First-principles data

Mg2HgZnTe4 (space group P3m1)
functional: LDA (VWN)
hole eff. mass (directional harmonic avg.): 0.149 mₑ

chalcopyrite-type CuPN2, -2.4% strain along the [001] axis, no transverse cell relaxation
functional: DFT (r2SCAN)
hole eff. mass (directional harmonic avg.): 2.075 mₑ
50th-percentile optical transition energy: 8.612 eV
strain energy Es: 6.693 meV/atom
σ (uniaxial, tension positive): -8.844 GPa

SnGa4S7 (space group Pc), -2% biaxial strain in the (001) plane
functional: DFT (r2SCAN)
hole eff. mass (directional harmonic avg.): 1.223 mₑ
strain energy Es: 6.165 meV/atom
half-trace of the in-plane stress tensor (compression negative): -2.024 GPa

RbKSrCr2O8 (space group R3m, no. 160)
functional: hybrid DFT (HSE06)
remark: doubtful
hole eff. mass (directional harmonic avg.): 2.855 mₑ

C28H32CdO9 (space group C2, no. 5), at 1.5 gigapascals
functional: HSE06+D3(BJ)
remark: doubtful
hole eff. mass (directional harmonic avg.): 7.471 mₑ

Na2CdBr4 (space group Cmmm), -2.25% uniaxial strain along [001]
functional: rSCAN
remark: doubtful
hole eff. mass (directional harmonic avg.): 1.596 mₑ

C4H5BrAtN3 (space group P-1, no. 2)
functional: rev-vdW-DF2
remark: doubtful
hole eff. mass (directional harmonic avg.): 4.273 mₑ

Ga2ScB3N6 (space group P-62m, no. 189)
functional: rev-vdW-DF2
remark: doubtful: it relaxed to a cell whose proportions differ from the given one's by over 8%
hole eff. mass (directional harmonic avg.): 1.063 mₑ

Li2SrSe2 (space group P-3m1)
functional: TASK
hole eff. mass (directional harmonic avg.): 0.653 mₑ

C2H3P (space group Cmc21, no. 36)
functional: rVV10
hole eff. mass (directional harmonic avg.): 2.227 mₑ

Mg4Zn3O7 (space group R3m, no. 160), under biaxial strain of -1.5% in the (11-20) plane
functional: DFT (r2SCAN)
hole eff. mass (directional harmonic avg.): 1.288 mₑ
strain energy Es: 5.257 meV/atom
half-trace of the in-plane stress tensor (compression negative): -5.896 GPa

pyrite-type SiN2, uniaxially strained by -2.4% along [001]
functional: DFT (LDA)
remark: doubtful
hole eff. mass (directional harmonic avg.): 0.726 mₑ

C10H10O4Se2 (space group P-1, no. 2), lattice fixed to that of C10H10O4S2
functional: r2SCAN+D3(BJ)
hole eff. mass (directional harmonic avg.): 1.192 mₑ

Tl3SeO4F (space group I4/mcm, no. 140)
functional: DFT (r2SCAN)
hole eff. mass (directional harmonic avg.): 0.874 mₑ

scotlandite (PbSO3)
functional: DFT (r2SCAN)
hole eff. mass (directional harmonic avg.): 2.480 mₑ

C26H26Br2N2S3 (space group P-1)
functional: DFT (LDA)
remark: doubtful
hole eff. mass (directional harmonic avg.): 8.422 mₑ

CdF2 (space group Pnma), +2% biaxial strain in the (010) plane
functional: DFT (PBEsol)
remark: doubtful: two programs disagree under PBEsol
hole eff. mass (directional harmonic avg.): 5.724 mₑ

Cs2Na2HfS4 (space group C222)
functional: DFT (PBEsol)
hole eff. mass (directional harmonic avg.): 1.712 mₑ

K2SnBr6 (space group Fm-3m, no. 225), lattice fixed to that of K2SnCl6
functional: SCAN
remark: doubtful
hole eff. mass (directional harmonic avg.): 0.832 mₑ

LaOH (space group F-43m)
functional: DFT (PBEsol)
hole eff. mass (directional harmonic avg.): 1.375 mₑ

ZnSnSSe (space group P63mc, no. 186), under biaxial strain of -0.5% in the (0001) plane
functional: r2SCAN+rVV10
hole eff. mass (directional harmonic avg.): 0.583 mₑ
strain energy Es: 0.434 meV/atom
half-trace of the in-plane stress tensor (compression negative): -0.459 GPa

Ag2Cr2O7 (space group C2/m, no. 12)
functional: DFT (PBEsol)
remark: doubtful
hole eff. mass (directional harmonic avg.): 1.315 mₑ

SrAgAs (space group Immm)
functional: hybrid DFT (HSE06)
remark: doubtful: the gap is so narrow that the bands may be inverted
hole eff. mass (directional harmonic avg.): 0.172 mₑ

AuGaTe2 (space group I-42d)
functional: hybrid DFT (HSE06)
remark: doubtful: the gap is so narrow that the bands may be inverted
hole eff. mass (directional harmonic avg.): 0.062 mₑ